methylated amorphous SiO2 (a model of SiOCH), with 2.8 Si-CH3 and 1.4 OH per nm², (ethylcyclopentadienyl)(pyrrolyl)ruthenium adsorbed on a full inhibitor layer of (dimethylamino)trimethylsilane (bound by SiMe3(NMe2) + H* → SiC3H9* + C2H7N; 0.7 per nm²), 1.45 nm² cell / HSE06-D3(BJ)//r²SCAN+rVV10 (remark: not checked against measurements; one patch of a glass that a learned potential made; the slab may have a lower form) / molecular adsorption energy, E(surface + molecule) − E(surface) − E(molecule): -0.75 eV
amorphous Si3N4 surface with 4.3 NH2 nm⁻² and 4.3 NH nm⁻², dichlorobis(cyclopentadienyl)hafnium adsorbed on a full inhibitor layer of acetylacetone (enol) (bound by Hacac + NH2* → C5H7O2* + NH3; 3.4 per nm²), less one molecule per cell,, 1.16 nm² surface unit cell / ωB97M-V//r²SCAN+rVV10 (remark: not checked against measurements; one patch of a glass that a learned potential made; the slab has a lower form) / molecular adsorption energy, E(surface + molecule) − E(surface) − E(molecule): -1.11 eV